Calculated properties

- TbNiGa4 [No. 63]: r2SCAN unscreened intraband plasma energy 4.78 eV, lowest of the three principal unscreened plasma energies 3.63 eV, lowest bulk plasmon energy 14.61 eV, plasmonic FOM (−Re ε/Im ε) at 633 nm 0.12, αs (opaque sample) 36 %, visible transmittance T_vis at a film thickness of 10 nm 17 %